Computed values

Cs<sub>2</sub>N<sub>3</sub>Cl in #127 | DFT-PBEsol | CBM effective mass 0.72 m_0
Cu<sub>2</sub>AgTaSSe<sub>3</sub> in #8 | DFT-HSE06 | CBM effective mass 1.01 m_0
Y<sub>3</sub>BiO<sub>4</sub>Se<sub>2</sub> in #38 | DFT-r2SCAN | CBM effective mass 0.93 m_0
Mg2HgZnS4 in I-42m | HISS+SOC | CBM effective mass 0.24 m_0
lithium copper aluminum selenide (LiCuAl<sub>2</sub>Se<sub>4</sub>) in #121 | DFT-PBEsol | CBM effective mass 0.18 m_0
ScSCl in #59, nanosheet, N = 3 layers | HSE06+D3 (remark: doubtful) | CBM effective mass 1.16 m_0
potassium silver arsenide (K<sub>3</sub>Ag<sub>3</sub>As<sub>2</sub>) in #166 | LAK | CBM effective mass 0.32 m_0
CuAg<sub>2</sub>InTiSe<sub>4</sub> in #111 | WC | CBM effective mass 0.72 m_0
Al₂TeSeS₃ in Cm | PBEsol+D3 | CBM effective mass 0.24 m_0
cadmium mercury vanadium oxide (CdHgV<sub>2</sub>O<sub>6</sub>) in #1 | TASK (remark: doubtful) | CBM effective mass 1.74 m_0
sodium lithium ruthenium oxide (Na<sub>3</sub>Li<sub>2</sub>RuO<sub>4</sub>) in #5 | DFT-PBEsol (remark: doubtful) | CBM effective mass 3.51 m_0
NaSnBr₃ (sodium tin bromide) in No. 36 | r2SCAN+rVV10 | CBM effective mass 0.58 m_0
MgZnPbMnO6 in R3 | PBEsol+U | CBM effective mass 1.47 m_0
titanium iron platinum antimonide (Ti<sub>2</sub>FePtSb<sub>2</sub>) in #122 | BEEF-vdW (remark: doubtful) | CBM effective mass 0.66 m_0
RhTeBr in #11, nanosheet, N = 4 layers | rVV10 (remark: doubtful: the gap is so narrow that the bands may be inverted) | CBM effective mass 0.29 m_0
PbAt<sub>2</sub> in #166, nanosheet, N = 2 layers | rev-vdW-DF2 | CBM effective mass 0.18 m_0
beryllium nickel oxide (Be<sub>6</sub>NiO<sub>8</sub>) in #225 | HSE12 | CBM effective mass 0.84 m_0
magnesium cadmium zinc telluride (MgCd<sub>2</sub>ZnTe<sub>4</sub>) in #8 | DFT-r2SCAN | CBM effective mass 0.13 m_0
Li<sub>3</sub>BrI<sub>2</sub> in #44 | optB86b-vdW | CBM effective mass 0.37 m_0
PbSb2O6-type CaSb2O6 in P-31m | DFT (LDA) | CBM effective mass 0.37 m_0
scandium indium aluminum nitride (ScIn<sub>2</sub>AlN<sub>4</sub>) in #82 | DFT-r2SCAN | CBM effective mass 0.32 m_0
NaAgZn2In2S6 in Pm | MVS | CBM effective mass 0.24 m_0
K<sub>2</sub>BiSbS<sub>2</sub>Se<sub>2</sub> in #8 | DFT-PBEsol | CBM effective mass 0.20 m_0
lithium magnesium hydride (LiMgH<sub>3</sub>) in #148 | LAK | CBM effective mass 0.52 m_0
zirconium tin selenide (Zr<sub>2</sub>Sn<sub>3</sub>Se<sub>10</sub>) in #12 | LDA (VWN) | CBM effective mass 0.72 m_0
AgSbO2 in P21/m | DFT-r2SCAN | CBM effective mass 0.57 m_0
Al<sub>4</sub>Se<sub>5</sub>S in #8 | HSE06+D3(BJ) | CBM effective mass 0.48 m_0
LiZnPO<sub>4</sub> in #82 | vdW-DF3-opt1 | CBM effective mass 0.55 m_0
CdZn2SeTe2 in I-4m2 | TASK | CBM effective mass 0.14 m_0
platinum nickel oxide (Pt<sub>3</sub>NiO<sub>8</sub>) in #166, nanosheet, N = 2 layers | vdW-DF2 | CBM effective mass 2.72 m_0
tungsten molybdenum sulfide (WMoS<sub>4</sub>) in #7 | HSEsol (remark: doubtful) | CBM effective mass 0.60 m_0
ScF3 in Pm-3m | TASK (remark: doubtful) | CBM effective mass 1.90 m_0